Compound & Symmetry & System & Method & Remark & Defect formation energy [eV] \\
\hline
TaWSe₃Te & P3m1, trigonal & neutral Se-on-Ta antisite defect (next to 6 Se), 36-atom cell, μi = μi(pure element) & r²SCAN & doubtful: it includes the strain energy of another functional's geometry & 3.69 \\
Zr2MnPt9 & P4/mmm & neutral N interstitial, 24-atom cell, from the pure elements & MACE-MPA-0 (machine-learned potential) & - & 2.46 \\
Cu3AlTe4 & I-42m & neutral Cu vacancy (site 1 of 2), 32-atom cell, from the pure elements & r2SCAN+SOC & doubtful: it includes the strain energy of another functional's geometry & 0.90 \\
AgSn₂ & I4/mmm, tetragonal & neutral C in an interstitial position, Ag-rich case, periodic cell with 27 atoms & r2SCAN+SOC & - & 3.17 \\
Zr₃IrRh₂Zn₃ & P31m, trigonal & neutral N in an interstitial position, 27-atom cell, μi = μi(pure element) & r²SCAN & - & -1.31 \\
B₃P₂Sb & P3m1, trigonal & neutral B vacancy (site 5 of 6), 48-atom cell, μi = μi(pure element) & OFR2 & doubtful: it includes the strain energy of another functional's geometry & 3.12 \\
Ta8Cr & I4/mmm & neutral Ta vacancy (14-fold site), 27-atom cell, Ta-rich & GGA-PBEsol & - & 3.76 \\
KIrS₂ & R3̄m, rhombohedral & neutral S self-interstitial, 28-atom cell, μi = μi(pure element) & TPSS & doubtful: it includes the strain energy of another functional's geometry & 2.09 \\